| Compound | Case | Functional | Remark | Result |
|---|---|---|---|---|
| the reaction CHCCHCC* → CHCCHC* + C* on Ir(100) | - | harmonic transition-state theory on rev-vdW-DF2 | this method missed its lab check on barriers | log10 of the forward rate constant in s⁻¹ (200 °C) 1.1; log10 of the forward rate constant in s⁻¹ (300 °C) 3.2; log10 of the forward rate constant in s⁻¹ (400 °C) 4.7; log10 of the backward rate constant in s⁻¹ (300 °C, per site at unit coverages) -3.0 |
| reaction chd* → cyclo[CH2CHCHCHCHCH]* + H* on Ru(0001) precovered with 1.3 PhEt per nm² | 1.59 nm² cell, PhEt: ethylbenzene, chd: 1,3-cyclohexadiene | harmonic transition-state theory on optB88-vdW//rev-vdW-DF2 | the same calculation in rev-vdW-DF2 missed its lab check on clean surfaces' barriers; may be too fast, as any rise to the separated fragments isn't counted | log10 of the forward rate constant in s⁻¹ (200 °C) 13.0; log10 of the forward rate constant in s⁻¹ (300 °C) 13.0; log10 of the forward rate constant in s⁻¹ (400 °C) 13.0 |
| reaction Rh(hfac)(CO)2* + O* → Rh(CO)2* + CF3C(O)2CHC(CF3)O* on Rh(111) precovered with 7.6 O per nm² | 1.57 nm² cell, hfac: hexafluoroacetylacetonate | harmonic transition-state theory on r2SCAN+rVV10//rev-vdW-DF2 | the same calculation in rev-vdW-DF2 missed its lab check on clean surfaces' barriers; the layer rearranges into a higher form than its reference, and a lower one may exist; the layer has a lower arrangement that the search missed; the search may have missed a lower arrangement of the layer; the barrier may be too low, as DFT didn't follow the whole path; DFT didn't follow the whole path; the slab's lower magnetic state isn't used; may be too fast, as any rise to the separated fragments isn't counted | log10 of the forward rate constant in s⁻¹ (200 °C, per site at unit coverages) -2.9; log10 of the forward rate constant in s⁻¹ (300 °C, per site at unit coverages) -0.3; log10 of the forward rate constant in s⁻¹ (400 °C, per site at unit coverages) 1.5 |
| reaction Mo((CH3)3CN)2Cl2* → Mo(CH3C(CH2)(CH3)N)((CH3)3CN)Cl2* + H* on Mo(110) precovered with 9.1 CO per nm² | 1.75 nm² cell | harmonic transition-state theory on optB88-vdW//rev-vdW-DF2 | the same calculation in rev-vdW-DF2 missed its lab check on clean surfaces' barriers; the surface itself rearranges; the layer rearranges into a higher form than its reference, and a lower one may exist; it may split as it lands; a ligand has nearly left the adsorbed molecule; may be too fast, as any rise to the separated fragments isn't counted | log10 of the forward rate constant in s⁻¹ (200 °C) 4.3; log10 of the forward rate constant in s⁻¹ (300 °C) 5.9; log10 of the forward rate constant in s⁻¹ (400 °C) 7.0 |